PBEsol+D3 run on monoclinic AgIn₂Ga₃S₄Se₄ [P2] (remark: doubtful: it includes the strain energy of another functional's geometry) finished: energy of mixing from AgIn5S4Se4 and AgGa5S4Se4 in the P-42m structure = 4.152 meV/atom